First-principles data

* hydrogen-passivated (2×1) reconstruction of the silicon (001) surface, outside the reaction site, reaction PH3(g) → PH2* + H* (dissociative adsorption) at neighbouring atoms of two dimers in one row (bare Si and bare Si), cell cross-section 2.36 nm² parallel to the surface: transition-state theory on ωB97M-V//r²SCAN+rVV10 (remark: r2SCAN+rVV10 missed its lab check on barriers) log10 of the surface reaction rate constant in s⁻¹, starting from the adsorbed state, at 400 °C 10.6, log10 of the surface reaction rate constant in s⁻¹, starting from the adsorbed state, at 600 °C 10.9, log10 of the surface reaction rate constant in s⁻¹, starting from the adsorbed state, at 800 °C 11.2, log10 of the surface reaction rate constant in s⁻¹, starting from the adsorbed state, at 1000 °C 11.3